Computed values

1. clean (110) surface of molybdenum, MoO2Cl2 adsorbed on a full inhibitor layer of CF3C2H4SH (bound by CF3C2H4SH → C3H4SF3* + ½ H2; 5.9 per nm²), 1.54 nm² periodic slab model: r2SCAN+rVV10 (remark: it binds more strongly between the inhibitors) minimum O(molecule)–F(inhibitor) distance 2.91 Å, precursor Mo height above the top non-hydrogen atom of the undisturbed layer 2.4 Å, Bader charge of the adsorbate 0.01 e